{"formula": "ZrSiC2", "sg": "P63mc", "xc": "DFT (PBE)", "computed band gap [eV]": 0.88}
{"formula": "Hg2CdS3", "sg": "Cm", "case": "(100) biaxial strain, ε = -3%", "xc": "DFT (PBEsol)", "volume [Å³ per atom]": 24.5}